formula  space group  case  functional  remark  result
ordered Mg<sub>0.25</sub>Zn<sub>0.75</sub>Te  P3m1, no. 156  -  HSE  -  volume 30.2 Å³/atom
Mg<sub>2</sub>AuAg  -  (110)-oriented film, ~9 Å thick  GGA-PBEsol  -  density of states within about 0.2 eV of the Fermi level 0.345 states/eV per atom
Ti4As3  I-43d  neutral Ti interstitial, 28-atom cell, As-rich  PET-OMat-S (machine-learned potential)  -  defect formation energy 4.78 eV
stannite Cu<sub>2</sub>HgSiTe<sub>4</sub>(100)  -  film thickness 6.1 Å  GGA-PBEsol  -  mean distance to the nearest neighbour 2.504 Å; distance between the film's outermost nuclei 6.247 Å; shortest distance between two atoms 2.452 Å
LaAuS2  C2/m  (010) surface, 6.9 Å film  MACE-MPA-0 (machine-learned potential)  -  surface energy 0.51 J/m2
Na<sub>3</sub>BrI<sub>2</sub>(110)  I4/mmm, no. 139  film thickness 15.7 Å  GGA-PBEsol  -  surface energy 0.11 J/m2
SrRuIrO<sub>6</sub>  P312, no. 149  neutral interstitial oxygen, 27 atoms/cell  r²SCAN  doubtful  largest shift of a host atom 0.825 Å
RuNi5Al6  Cmmm  -  LDA  -  calculated band gap 0.00 eV
Sn<sub>2</sub>PtSe<sub>6</sub>  C2/m, no. 12  isolated sheet, 2L  HISS+SOC  -  calculated smallest direct gap 1.756 eV
NaAg11Sb4O16  P2  -  HSE  -  energy of formation -0.73 eV/atom
tantalum disilicide  P3<sub>1</sub>12, no. 151  tin dopant on a tantalum site, 1 of 9 replaced  MACE-MPA-0 (machine-learned potential)  -  substitution energy 5.00 eV
discandium carbide  P-3m1, no. 164  lithium dopant on a scandium site, 1 of 18 replaced  r2SCAN+D3(BJ)-ATM+SOC  -  density of states within about 0.4 eV of the Fermi level 0.640 states/eV per atom
FePd<sub>8</sub>(100)  I4/mmm, no. 139  film thickness 8.2 Å  GGA-PBEsol  -  density of states within about 0.2 eV of the Fermi level 1.236 states/eV per atom; spin polarisation near the Fermi level -30.07 %; largest spin moment on one atom 3.373 μB
Y<sub>3</sub>Pd<sub>2</sub>  R-3, no. 148  neutral interstitial palladium, Y-rich limit, 30-atom supercell  HSE  doubtful: it includes the strain energy of another functional's geometry  defect formation energy 0.72 eV
V<sub>3</sub>Ru<sub>2</sub>  P4/mmm, no. 123  -  r2SCAN+rVV10  -  volume 13.2 Å³/atom
Ba<sub>2</sub>SrFe<sub>3</sub>O<sub>9</sub>  P-3m1, no. 164  -  HSE  -  energy of formation -1.99 eV/atom
Ca<sub>2</sub>In(010)  Pnma, no. 62  film thickness 8.0 Å  r²SCAN  -  density of states within about 0.2 eV of the Fermi level 0.883 states/eV per atom
Zr<sub>5</sub>TaRu<sub>8</sub>AlGa  P2/m, no. 10  -  GGA-PBEsol  -  energy of formation -0.63 eV/atom
magnesium aluminium oxide spinel  -  titanium dopant on a magnesium site, 1 of 8 replaced  GGA-PBEsol  -  net spin moment of the cell 1.926 μB; largest spin moment on one atom 1.323 μB
V<sub>6</sub>CoRh  Pm-3, no. 200  -  PET-OMat-S (machine-learned potential)  -  longitudinal speed of sound in a polycrystal 6.648 km/s; transverse speed of sound in a polycrystal 3.564 km/s; elastic Debye temperature 502.5 K
Ti<sub>6</sub>TaIn<sub>5</sub>  Cmmm, no. 65  tin dopant on an indium site (site 1 of 3), 6.67% Sn-doped  r²SCAN  -  density of states within about 0.4 eV of the Fermi level 0.869 states/eV per atom
Sc<sub>3</sub>ZnN<sub>2</sub>  P6<sub>3</sub>/mmc, no. 194  aluminum dopant on a zinc site, 1 of 8 replaced  r²SCAN  -  substitution energy -0.45 eV
MnBiS<sub>2</sub>Cl(010)  Pnma, no. 62  film thickness 7.7 Å  r²SCAN  not the ground state  surface energy 0.39 J/m2
La5SiTe4  I4/m  (110) surface, 14.2 Å film  GGA-PBEsol  -  calculated band gap 0.00 eV